RPBE on rescaled r2SCAN geometries predicts that an unsupported 1.18-nm-thick nanosheet with (001) faces, made of ditungsten nitride (I4₁/amd) (18 atomic layers, both faces W-terminated and cut 0.14 Å above the next N layer) (remark: this method missed its lab check on elements' work functions) has a work function of 3.85 eV.

DFT-r2SCAN predicts that an O atom (bonded to 3 In and 1 Zn; 3.41 Å from the defect) at interstitial H (charge +1; as a hydroxyl; nearest metals Zn at 2.3 Å, Zn at 2.6 Å, In at 2.7 Å, Ga at 2.7 Å and Zn at 2.7 Å) in InGaZnO₄ (amorphous, quench rate = 270 K/ps) (remark: not checked against measurements; a learned potential made the glass; without the cell's charged background, about 0.2 eV higher per unit of positive charge; with the core hole its sign may differ) has an initial-state O 1s core-level binding energy shift relative to the O average in the defect-free film of 0.39 eV and an initial-state O 1s core-level binding energy shift relative to the same atom in the defect-free structure of 0.20 eV.

PBEsol on r2SCAN+rVV10 geometries predicts that a shorted MIM capacitor with a wurtzite AlN(0001) dielectric and Pt(111) electrodes (8 cation planes thick, fcc Pt strained to fit the film, abrupt single-domain model, with 1/3 N removed for each outermost cation at its top interface, polarized away from the top interface) (remark: not checked against measurements; an electrode reconstructed; an electrode reconstructed in the reference capacitor; includes any change in the interface's reconstruction) has an energy change from the stoichiometric interface (relative to N2 at 0 K, uncorrected) of 1.75 eV per N removed.

RPBE + harmonic transition-state theory on rescaled rev-vdW-DF2 geometries and vibrations predicts that O diffusion into the Co/Si-terminated CoSi₂(110) surface (the most weakly bound atom of an adsorbed layer of 9.9 O atoms/nm² (8 per cell), with the others left on the surface, from its most stable site up to 2.15 Å deep to that 2.15 to 4.3 Å deep) (remark: not checked against measurements; metastable, as a structure with a displaced host atom lies lower) has a log₁₀(k/s⁻¹) at 200 °C of -9.1, a log₁₀(k/s⁻¹) at 300 °C of -5.2 and a log₁₀(k/s⁻¹) at 400 °C of -2.5.